Compound, Symmetry, Case, Theory, Remark, Result
Sc₃As₂Se, P6₃/mmc, uniaxial [0001] strain of +3%, PBEsol, -, "density of states within about 0.4 eV of the Fermi energy 0.332 states/eV per atom; strain energy per atom 6.772 meV atom⁻¹; σ (uniaxial, tension positive) 3.624 GPa"
BaSbAs₂, C2/m, pressurized to 2 GPa, HSE06, -, computed band-gap energy 0.0 eV
Ca2PtPdPb4, Amm2, on the lattice of Ba2PtPdPb4, vdW-DF-C09, -, density of states within about 0.2 eV of the Fermi energy 0.466 states/eV per atom
C22H12S4, P-1, at 1 GPa, HSE06+D3, doubtful, electron effective mass m* 3.23 mₑ